{"formula": "(111) surface of iridium with 25% of its fcc hollows occupied by oxygen in a 2×2 superstructure", "case": "C atom (bonded to 3 H and Si; one of 2 alike) of intact adsorbed SiMe2(NMe2)2, areal coverage of 0.98 per square nanometer", "xc": "RPBE ΔSCF on r2SCAN+rVV10 geometries", "remark": "its lab check passed, but had no case like this", "C 1s core-electron binding energy (CEBE) from E_F on a scale anchored to one measured line [eV]": 284.29}
{"formula": "cobalt-doped Hf0.5Zr0.5O2 in the polar Pca2_1 phase, Co on 3.12% of cation sites with compensating V_O on 1.56% of O sites", "case": "zero stress, one Zr16Hf15CoO63 SQS supercell, coherent switching path through the t-phase", "xc": "r2SCAN+rVV10", "average anion displacement relative to the cations [Å]": 0.539, "effective anion charge averaged over the switching path [e]": -1.96}
{"formula": "zinc-blende GaSb", "sg": "F-43m", "case": "F on Sb's site, neutral, F relaxed off the site, like an interstitial beside a vacancy, 1e20 defects/cm³", "xc": "HSE06 (partly with r2SCAN force constants) + T-matrix and Boltzmann transport", "remark": "the same calculation in r2SCAN missed its lab check; from a small supercell, whose images affect the defect strongly", "lattice thermal conductivity at 300 K with a boundary scattering length of 20 nm [W m⁻¹ K⁻¹]": 3.04, "lattice thermal conductivity at 300 K with a boundary scattering length of 100 nm [W m⁻¹ K⁻¹]": 5.17, "lattice thermal conductivity at 300 K with a boundary scattering length of 1000 nm [W m⁻¹ K⁻¹]": 8.61}
{"formula": "adsorbed CC(O)CHC(CF3)O on Ru(0001)", "xc": "optB88-vdW//rev-vdW-DF2", "remark": "the same calculation in rev-vdW-DF2 missed its lab check", "ΔE_form (ref. CH4(g), H2O(g), HF(g), H2(g)) [eV]": 7.00}
{"formula": "the second transition state in the aqueous cleavage of the Si-O bond of Si(OSiH3)3-OH (a cluster model of SiO2) by HO2⁻ (keeping its O-O bond)", "case": "3 further explicit waters, etchant at 1 mol/L, associative path; at this point: Si-O breaks and H transfer", "xc": "B3LYP-D4/C-PCM", "length of the Si–O bond to the leaving group [Å]": 2.171, "modulus of the imaginary frequency ω_i [1/cm]": 114}
{"formula": "Mo2OsB2", "sg": "Pnnm, No. 58", "case": "structure optimized with r2SCAN, axes chosen so that b > a > c", "xc": "HSE06 + Boltzmann transport with a constant mean free path", "remark": "not checked against measurements", "Δρ_⊥/ρ_0 (orbital, averaged over three axes, Bλ = 100 T·nm) [%]": 3.8, "Δρ_⊥/ρ_0 (orbital, averaged over three axes, Bλ = 1000 T·nm) [%]": 69, "orbital LMR at B × MFP = 100 T nm (mean of three axes) [%]": 2.2, "orbital LMR at B × MFP = 1000 T nm (mean of three axes) [%]": 30}
{"formula": "Y atom adsorbed on free-standing defective graphene with a tetravacancy, one C and its first-neighbour shell being absent", "xc": "rev-vdW-DF2 on r2SCAN+rVV10 geometries", "remark": "not checked against measurements; a trap on the path costs more to leave; leaving the opening costs more", "permeation barrier across the sheet, referenced to the landing site [eV]": 0.12}
{"formula": "cleavage of the Ga–As bond by HBr in water for the GaCl2(H2O)-AsH2 cluster model of GaAs", "case": "microsolvated by 3 additional H2O, c(preassociated etchant) = 1 mol/L, entering ligand first adds to the metal center", "xc": "LC-ωPBE-D3(BJ)/SMD//B3LYP-D4", "remark": "this method missed its lab check; in ωB97M-V/SMD it lies below a neighboring minimum, so is no barrier from that side; includes the metal's uptake of water; the metal may hold too few waters", "Gibbs energy ΔG of the Ga–As bond-breaking transition state TS3 at 25 °C referenced to infinitely separated reactants [kJ/mol]": -2.8}
{"formula": "a free-standing (111) film of 5 cation layers cut from polar orthorhombic (Pca21) Hf0.5Zr0.5O2", "case": "polar axis c, Hf and Zr in alternate planes, 1×2 cell, with 3 × (F⁻ added on the positive face and O replaced by F on the negative face) per 91 Å² cell", "xc": "r2SCAN+rVV10", "remark": "not checked against measurements", "out-of-plane distance between metal-ion layers 1 and 2, numbered from the positively poled face [Å]": 2.918, "out-of-plane distance between metal-ion layers 2 and 3, numbered from the positively poled face [Å]": 2.912, "out-of-plane distance between metal-ion layers 3 and 4, numbered from the positively poled face [Å]": 2.937, "out-of-plane distance between metal-ion layers 4 and 5, numbered from the positively poled face [Å]": 2.939}
{"formula": "isolated neutral P–Xe atom pair", "case": "lowest-energy electronic state found", "xc": "scalar-relativistic r2SCAN", "highest occupied molecular orbital (HOMO) energy at r = 3.25 Å [eV]": -6.00, "highest occupied molecular orbital (HOMO) energy at r = 3.5 Å [eV]": -6.29, "highest occupied molecular orbital (HOMO) energy at r = 3.75 Å [eV]": -6.48}
{"formula": "substitutional Si_Hf defect at the (100) 180° domain wall of Pca2_1 HfO2", "case": "tetragonal mode in phase across the wall, in-register polar layers, 0 charge state, defect position (0.5, 0, 0.5) in nonpolar parent cell units, one defect every 51 Å² of wall", "xc": "r2SCAN+rVV10", "remark": "not checked against measurements", "magnitude of ΔE between the domains on either side of the wall [eV]": 0.000}
{"formula": "H2(ads) + I(ads) → HI(ads) + H(ads) on Si-terminated tetragonal MoSi2(112)", "xc": "r2SCAN+rVV10//rev-vdW-DF2", "remark": "the same calculation in rev-vdW-DF2 missed its lab check", "activation energy E_a (reference: reactants adsorbed separately) [eV]": 0.85}